Calculated properties

Calculations on monoclinic ordered Si0.5Ge0.125Sn0.375 (Cm, no. 8) (+1.2% (001) biaxial strain) with LDA yield a DOS near EF (about ±0.2 eV) of 0.042 states/eV per atom.
With LDA, we obtain for orthorhombic Mg6CuSb (Amm2, no. 38) a DOS near EF (about ±0.2 eV) of 0.316 states/eV per atom.